Task: estimate the GGA-PBEsol result for Mn3MoRu2 [P4/mmm, No. 123] (remark: doubtful).
Answer: enthalpy of formation 0.14 eV per atom

Q: What does r2SCAN+rVV10 give for La2NiGa3 [Pmm2, No. 25]?
A: The enthalpy of formation is -0.64 eV per atom.

Task: estimate the PET-MAD-S 1.6 (machine-learned potential) result for TiSi2C3 [Pmm2, No. 25].
Answer: enthalpy of formation -0.24 eV per atom

Q: What does r²SCAN give for SrYO4 [Cm, No. 8]?
A: The enthalpy of formation is -2.50 eV per atom.

Task: estimate the HSE result for BaSr2Ca3As6 [R32, No. 155].
Answer: enthalpy of formation -1.21 eV per atom

Q: What does r2SCAN+D4 give for H2InI3Br2 [P1]?
A: The enthalpy of formation is -0.59 eV per atom.

Q: What does WC give for In2TeSSe [Cc] (remark: doubtful: it includes the strain energy of another functional's geometry)?
A: The enthalpy of formation is -0.40 eV per atom.

Q: What does N12 give for La3NOSeS [Cm] (remark: doubtful: it includes the strain energy of another functional's geometry)?
A: The enthalpy of formation is -2.25 eV per atom.